compound; symmetry; theory; result
Ag2HgSnSe2S2; Fmm2; r2SCAN+rVV10; "minimum Sn–S interatomic distance 2.43 Å; minimum Ag–S interatomic distance 2.50 Å; minimum Sn–Se interatomic distance 2.54 Å; minimum Hg–S interatomic distance 2.60 Å"
Ba3PdAl10O20; C2/m; r²SCAN; "minimum Al–O interatomic distance 1.73 Å; minimum Pd–O interatomic distance 1.97 Å; minimum Ba–O interatomic distance 2.54 Å"
Ag2Cs2S4Ti; P4_2/mcm; r2SCAN+rVV10; "minimum Ti–S interatomic distance 2.29 Å; minimum Ag–S interatomic distance 2.55 Å; minimum Cs–S interatomic distance 3.57 Å"
C3N2Ti6; C2/m; r²SCAN; "minimum Ti–C interatomic distance 2.03 Å; minimum Ti–N interatomic distance 2.11 Å"
Rb2SrP2O7; C2/c; r²SCAN; "minimum P–O interatomic distance 1.51 Å; minimum Sr–O interatomic distance 2.48 Å; minimum Rb–O interatomic distance 2.86 Å"
PdRb2Se2; Immm; r2SCAN+rVV10; "minimum Pd–Se interatomic distance 2.50 Å; minimum Rb–Se interatomic distance 3.47 Å"
AgAsHfO5; C2/c; r²SCAN; "minimum As–O interatomic distance 1.69 Å; minimum Hf–O interatomic distance 2.01 Å; minimum Ag–O interatomic distance 2.26 Å"
Al2MnS2Se2; C2; r²SCAN; "minimum Al–S interatomic distance 2.27 Å; minimum Al–Se interatomic distance 2.39 Å; minimum Mn–S interatomic distance 2.43 Å"